Simulation summary

We ran MACE-MPA-0 (machine-learned potential) on LuYLa₂O₆ (space group Cm, no. 8) (remark: doubtful: the cell and its end members may not have kept one structure) and found that its mixing energy relative to La₃LuO₆ and Y₃LuO₆ in the Cm structure is 15.06 meV per atom.